Simulation summary

low-density amorphous InGaZnO4 (5.53 g/cm³), In atom (bonded to 5 O at 2.04 to 2.34 Å), defect-free, quenched sample 2 / r²SCAN (remark: such values missed their lab check, which had only other elements; a learned potential made the glass; the sign means little, as η is near 1) / ¹¹⁵In quadrupolar coupling constant C_Q -271 MHz / electric-field-gradient (EFG) asymmetry η 0.94
In-Zn-O in the amorphous phase (In:Zn at. ratio 5:1), In atom (bonded to 4 O; 3.94 Å from the defect) at an O vacancy holding one H (charge +1; as H on metal; the missing O was bonded to 4 In and 1 Zn; nearest metals Zn at 1.9 Å, In at 2.4 Å, In at 2.6 Å, In at 2.8 Å and In at 2.8 Å) / r²SCAN (remark: such values missed their lab check, which had only other elements; a learned potential made the glass) / ¹¹⁵In quadrupolar coupling constant C_Q 314 MHz / electric-field-gradient (EFG) asymmetry η 0.82
non-crystalline In–Ga–Zn oxide with [In]:[Ga]:[Zn] = 3:1:2, In atom (bonded to 5 O; 3.98 Å from the defect) at interstitial H (charge -1; as H on metal; nearest metals Zn at 1.8 Å, In at 1.9 Å, Zn at 2.5 Å, In at 2.7 Å and Ga at 3.3 Å) / LAK on r2SCAN geometries (remark: such values missed their lab check, which had only other elements; a learned potential made the glass; usually not the lowest form at this charge; includes a lasting rearrangement of the glass) / ¹¹⁵In quadrupolar coupling constant C_Q 179 MHz
non-crystalline In–Ga–Zn oxide with [In]:[Ga]:[Zn] = 1:3:6, In atom (bonded to 5 O; 3.93 Å from the defect) at an O vacancy (charge 0; the missing O was bonded to 1 Ga and 2 Zn; nearest metals Zn at 1.6 Å, Ga at 1.6 Å, Zn at 2.2 Å, Zn at 2.6 Å and Ga at 3.3 Å) / LAK on r2SCAN geometries (remark: such values missed their lab check, which had only other elements; a learned potential made the glass) / ¹¹⁵In quadrupolar coupling constant C_Q 147 MHz
amorphous In2O3, In atom (bonded to 6 O; 3.82 Å from the defect) at interstitial H (charge -1; as a hydroxyl; nearest metals In at 2.4 Å, In at 2.5 Å, In at 2.6 Å, In at 2.8 Å and In at 3.1 Å) / LAK on r2SCAN geometries (remark: such values missed their lab check, which had only other elements; a learned potential made the glass; the structure isn't a minimum in HSE06; metals trap two of the electrons, and in HSE06 such forms are almost never as stable as charge +1; includes a lasting rearrangement of the glass) / ¹¹⁵In quadrupolar coupling constant C_Q 173 MHz
amorphous In-Ga oxide (In:Ga = 3:1), In atom (bonded to 5 O; 3.95 Å from the defect) at interstitial H (charge -1; as H on metal; nearest metals In at 1.8 Å, In at 2.1 Å, In at 3.1 Å, In at 3.5 Å and In at 3.7 Å) / r²SCAN (remark: such values missed their lab check, which had only other elements; a learned potential made the glass; usually not the lowest form at this charge) / ¹¹⁵In quadrupolar coupling constant C_Q 238 MHz / electric-field-gradient (EFG) asymmetry η 0.48
amorphous In-Zn oxide (In:Zn = 1:2), In atom (with a share of the trapped electrons; neighbours O at 2.17, 2.20, 2.34 and 2.45 Å; nearest metal Zn at 2.68 Å; 2.53 Å from the defect) at interstitial H (charge -1; as a hydroxyl; nearest metals Zn at 2.5 Å, Zn at 2.5 Å, In at 2.5 Å, Zn at 2.6 Å and Zn at 2.8 Å) / r²SCAN (remark: such values missed their lab check, which had only other elements; a learned potential made the glass; metals trap two of the electrons, and in HSE06 such forms are almost never as stable as charge +1) / ¹¹⁵In quadrupolar coupling constant C_Q -381 MHz / electric-field-gradient (EFG) asymmetry η 0.28
non-crystalline In–Ga–Zn oxide with [In]:[Ga]:[Zn] = 4:2:3, In atom (bonded to 6 O; 3.21 Å from the defect) at interstitial H (charge -1; as H on metal; nearest metals Zn at 1.7 Å, In at 2.0 Å, Zn at 2.4 Å, Ga at 3.2 Å and In at 3.2 Å) / LAK on r2SCAN geometries (remark: such values missed their lab check, which had only other elements; a learned potential made the glass; usually not the lowest form at this charge) / ¹¹⁵In quadrupolar coupling constant C_Q -152 MHz
non-crystalline In–Ga–Zn oxide with [In]:[Ga]:[Zn] = 3:1:1, In atom (bonded to 5 O and 1 H; to 5 O without the defect; 1.88 Å from the defect) at interstitial H (charge -1; as H on metal; nearest metals Zn at 1.7 Å, In at 1.9 Å, Zn at 2.3 Å, In at 2.7 Å and In at 3.3 Å) / HSE06 on r2SCAN geometries (remark: such values missed their lab check, which had only other elements; a learned potential made the glass; usually not the lowest form at this charge; includes a lasting rearrangement of the glass) / ¹¹⁵In quadrupolar coupling constant C_Q 125 MHz
non-crystalline In–Ga–Zn oxide with [In]:[Ga]:[Zn] = 2:1:1, In atom (bonded to 6 O; 2.66 Å from the defect) at interstitial H (charge +1; as a hydroxyl; nearest metals Zn at 2.4 Å, Ga at 2.5 Å, In at 2.6 Å, In at 2.7 Å and In at 2.7 Å) / HSE06 on r2SCAN geometries (remark: such values missed their lab check, which had only other elements; a learned potential made the glass) / ¹¹⁵In quadrupolar coupling constant C_Q 213 MHz
non-crystalline In–Ga–Zn oxide with [In]:[Ga]:[Zn] = 5:1:6, In atom (with a share of the trapped electrons; neighbours O at 2.09, 2.12, 2.19 and 2.25 Å; nearest metal Zn at 3.02 Å; 2.27 Å from the defect) at an O vacancy (charge 0; the missing O was bonded to 2 In and 2 Zn; nearest metals Zn at 2.1 Å, In at 2.3 Å, Zn at 2.3 Å, In at 2.5 Å and Zn at 2.9 Å) / LAK on r2SCAN geometries (remark: such values missed their lab check, which had only other elements; a learned potential made the glass; it may ionize in a larger cell) / ¹¹⁵In quadrupolar coupling constant C_Q 194 MHz / electric-field-gradient (EFG) asymmetry η 0.80
non-crystalline In–Ga–Zn oxide with [In]:[Ga]:[Zn] = 10:1:1, In atom (bonded to 6 O; to 5 O without the defect; 3.14 Å from the defect) at interstitial H (charge -1; as a hydroxyl; nearest metals In at 2.4 Å, In at 2.5 Å, In at 2.5 Å, In at 2.6 Å and In at 3.1 Å) / LAK on r2SCAN geometries (remark: such values missed their lab check, which had only other elements; a learned potential made the glass; it may ionize in a larger cell; metals trap two of the electrons, and in HSE06 such forms are almost never as stable as charge +1; includes a lasting rearrangement of the glass; the sign means little, as η is near 1) / ¹¹⁵In quadrupolar coupling constant C_Q -222 MHz
non-crystalline In–Ga–Zn oxide with [In]:[Ga]:[Zn] = 1:1:2, In atom (bonded to 5 O at 2.05 to 2.32 Å), defect-free, quenched sample 6 / r²SCAN (remark: such values missed their lab check, which had only other elements; a learned potential made the glass) / ¹¹⁵In quadrupolar coupling constant C_Q 316 MHz / electric-field-gradient (EFG) asymmetry η 0.30
non-crystalline In–Ga–Zn oxide with [In]:[Ga]:[Zn] = 2:1:2, In atom (bonded to 5 O; to 6 O without the defect; 2.50 Å from the defect) at an O vacancy holding one H (charge +1; as H on metal; the missing O was bonded to 3 In and 1 Ga; nearest metals Ga at 1.9 Å, In at 2.2 Å, In at 2.4 Å, In at 2.5 Å and Ga at 3.4 Å) / HSE06 on r2SCAN geometries (remark: such values missed their lab check, which had only other elements; a learned potential made the glass) / ¹¹⁵In quadrupolar coupling constant C_Q -202 MHz
In-Ga-O in the amorphous phase (In:Ga at. ratio 1:1), In atom (bonded to 6 O at 2.12 to 2.39 Å), defect-free, quenched sample 2 / LAK on r2SCAN geometries (remark: such values missed their lab check, which had only other elements; a learned potential made the glass; the sign means little, as η is near 1) / ¹¹⁵In quadrupolar coupling constant C_Q 188 MHz
In-Zn-O in the amorphous phase (In:Zn at. ratio 1:1), In atom (bonded to 5 O; 2.61 Å from the defect) at interstitial H (charge -1; as H on metal; nearest metals Zn at 1.6 Å, Zn at 1.8 Å, In at 2.6 Å, In at 2.8 Å and Zn at 3.2 Å) / LAK on r2SCAN geometries (remark: such values missed their lab check, which had only other elements; a learned potential made the glass; usually not the lowest form at this charge; includes a lasting rearrangement of the glass) / ¹¹⁵In quadrupolar coupling constant C_Q -189 MHz
non-crystalline In–Ga–Zn oxide with [In]:[Ga]:[Zn] = 1:2:1, In atom (bonded to 6 O at 2.06 to 2.47 Å), defect-free, quenched sample 3 / r2SCAN with semicore states (remark: such values missed their lab check, which had only other elements; a learned potential made the glass) / ¹¹⁵In quadrupolar coupling constant C_Q 280 MHz
amorphous In-Ga oxide (In:Ga = 2:1), In atom (bonded to 6 O at 2.10 to 2.45 Å), defect-free, quenched sample 2 / HSE06 on r2SCAN geometries (remark: such values missed their lab check, which had only other elements; a learned potential made the glass) / ¹¹⁵In quadrupolar coupling constant C_Q -180 MHz
amorphous In-Ga-Zn oxide (In:Ga:Zn = 2:2:1), In atom (bonded to 6 O at 2.07 to 2.61 Å), defect-free, quenched sample 8 / r2SCAN with semicore states (remark: such values missed their lab check, which had only other elements; a learned potential made the glass) / ¹¹⁵In quadrupolar coupling constant C_Q -149 MHz